First-principles data

SbTe (No. 164), Sb-site P (site 2 of 3), 1 in 24
functional: LDA
remark: doubtful: it includes the strain energy of another functional's geometry
substitution energy: 0.9 eV